Crystal; Symmetry; Method; Rigidity modulus [GPa]; E-modulus [GPa]
PbGeO3; R-3; r2SCAN+rVV10; 32; 79
RbSm3F10; Fm-3m; r²SCAN; 42; 110
CuS2; Pnnm; r2SCAN+rVV10; 38; 99
SnAlLiSe4; I-4, #82; r2SCAN+rVV10; 16; 40